{"compound": "Rh4IrPt5", "space_group": "P-1", "method": "r2SCAN meta-GGA", "elastic stiffness constant C45 [GPa]": 2.3, "elastic stiffness constant C46 [GPa]": 15.3, "elastic stiffness constant C56 [GPa]": 5.0}
{"compound": "Ca3TeS2", "space_group": "P-3m1", "method": "r²SCAN+rVV10", "elastic stiffness constant C11 [GPa]": 101, "elastic stiffness constant C12 [GPa]": 27.5, "elastic stiffness constant C13 [GPa]": 34.7, "elastic stiffness constant C33 [GPa]": 94.0, "elastic stiffness constant C44 [GPa]": 44.8, "elastic stiffness constant C14 [GPa]": 8.9}
{"compound": "Ba6OSe3S2", "space_group": "C2/m", "method": "r²SCAN+rVV10", "elastic stiffness constant C11 [GPa]": 94.9, "elastic stiffness constant C12 [GPa]": 21.1, "elastic stiffness constant C13 [GPa]": 20.2, "elastic stiffness constant C22 [GPa]": 73.4, "elastic stiffness constant C23 [GPa]": 38.8, "elastic stiffness constant C33 [GPa]": 75.1}
{"compound": "Y4InAlO", "space_group": "Cmcm", "method": "r2SCAN meta-GGA", "elastic stiffness constant C11 [GPa]": 157, "elastic stiffness constant C12 [GPa]": 37.1, "elastic stiffness constant C13 [GPa]": 34.3, "elastic stiffness constant C22 [GPa]": 110, "elastic stiffness constant C23 [GPa]": 36.6, "elastic stiffness constant C33 [GPa]": 157}